First-principles data

## α-aluminium oxide in R-3c, iron in an interstitial position, charge +2, atom: Al with 6 O at 1.83 to 1.98 Å and 1 Fe at 2.22 Å, 2.2 Å from the defect
DFT (r2SCAN) results
remark: the ground state's spin is unsure
ground-state Bader charge of Al: 2.49 e
Bader charge difference Δq of Al (defective minus pristine crystal): -0.02 e